crystal, system, method, remark, "Q_N (Bader, single atom at r = 3.3 Å from the defect centre) [e]", "N Bader charge (mean of 2 atoms, 3.5 Å from defect centre) [e]", "Q_Si (Bader, single atom at r = 3.6 Å from the defect centre) [e]", "Q_Si (Bader, single atom at r = 5.0 Å from the defect centre) [e]", "Q_N (Bader, single atom at r = 5.0 Å from the defect centre) [e]"
β-Si3N4, "germanium substitutional on silicon complexed with a nitrogen vacancy defect, q = +1, 3-fold coordinated N site, host N–Si bond lengths 1.73–1.74 Å", DFT (r2SCAN), the vacancy's electrons may be shared out unevenly, -2.34, -2.32, 3.11, 3.09, -2.36